DFT results

At the AM05 level, LiKBr2 (space group P4/mmm) shows a me* of 0.42 mₑ.
At the DFT-PBE level, RbAgBrI (space group R3m) shows a me* of 0.28 mₑ.
According to DFT (LDA), TiSiN2O (space group Cc) (remark: doubtful) has a me* of 3.61 mₑ.
At the WC level, SnPSe3 (space group C2/m) shows a me* of 0.20 mₑ.
According to DFT-PBEsol, CdBe4S3Se2 (space group R3m) has a me* of 0.42 mₑ.
At the PW91 level, Li4TeO5 (space group P-1) (under biaxial strain of -4.5% in the (010) plane, other dimensions fixed) shows a me* of 0.76 mₑ.
At the DFT-PBEsol level, Ba3HfTi2O9 (space group Amm2) (uniaxial [001] strain of -1.2%) shows a me* of 0.83 mₑ.
At the AM05 level, Sr2ZrSnO6 (space group P4/mmm) (with the lattice vectors of Ba2ZrSnO6) (remark: doubtful) shows a me* of 0.39 mₑ.
According to DFT-PBEsol, Pb2ScTaO6 (space group Amm2) (remark: doubtful) has a me* of 0.34 mₑ.
According to rev-vdW-DF2, Sc2B3N5 (space group Fmm2) has a me* of 0.43 mₑ.
According to DFT-PBEsol, Cd4HfSnO8 (space group P2/m) has a me* of 0.17 mₑ.
According to mBJ, MgCdZn2O4 (space group P3m1) has a me* of 0.43 mₑ.